We ran optB88-vdW on rev-vdW-DF2 geometries on an ordered monolayer of the carboxylic acid C7HF5O2 (R-COOH → RCOO* + ½ H2, R = pentafluorophenyl) on bare Cu(111) (3.64 molecules per nm², 2 per cell) (remark: not checked against measurements) and found that its monolayer formation energy per molecule from the uncoated substrate and the vapor (negative values favorable) is -1.31 eV.
When an ordered monolayer of the aminosilane C15H35NSi (O-H* + R-SiMe2(NMe2) → O-SiMe2R* + HNMe2, R = undecyl) on hydroxyl-terminated α-Al2O3(0001) (bridging OH, 15.3 nm⁻²) (2.04 molecules per nm², 2 per cell) is calculated with optB88-vdW on rev-vdW-DF2 geometries (remark: not checked against measurements), the monolayer formation energy per molecule from the uncoated substrate and the vapor (negative values favorable) is -1.39 eV.